Computed values

K3NbO2(O2)2 in Imm2 by r²SCAN+rVV10 => average volume per atom 18.5 Å³ per atom
cubic InAuLa2 in Fm-3m by DFT-PBE => formation energy -0.59 eV atom⁻¹
NaC6 in P63/mmc by DFT-r2SCAN => average volume per atom 10.5 Å³ per atom
LiCa in Cmcm by DFT-PBE => net spin moment 0.00 μB/atom
tetragonal Au2PbS2 in P4_12_12 by DFT-r2SCAN => average volume per atom 24.9 Å³ per atom
tetragonal Ni2La3B2N3 in I4/mmm by DFT-PBE => bulk modulus B_0 143 GPa
rhombohedral BaSiF6 in R-3 by DD-r²SCANH with spin-orbit coupling => smallest vertical gap relative to the band gap E_g, both from DD-r2SCANH 0.00 eV
orthorhombic AuCuTi in Imm2 by DFT-r2SCAN => bulk modulus B_0 158 GPa